Simulation summary

* Ag2CdMgCs2S4 (C222): r2SCAN median of the optical transition energies 6.243 eV
* Pb3CdS3Se (R3m): WC calculated band gap 0.6 eV
* Ir13Fe3 (Amm2): HSE06 ΔEf -0.1 eV/atom
* GaCuPdPt (P4mm): optB86b-vdW DOS within ~0.2 eV of EF 0.278 states/eV per atom, ⟨vF⟩ 8.426 10⁵ m/s
* D019 InNi3, P = 16 GPa: PBEsol DOS within ~0.2 eV of EF 1.127 states/eV per atom, near-EF spin polarization -30.27 %, maximum spin magnetic moment on a single atom 0.141 μ_B
* C14H12O8S4 (P-1): TPSSh calculated band gap 1.6 eV
* Y4O3 (I4/mmm): HSE06 calculated band gap 0.0 eV
* V2Pt3 (Immm), +3% biaxial strain in the (100) plane, other dimensions held: OFR2 DOS within ~0.2 eV of EF 0.862 states/eV per atom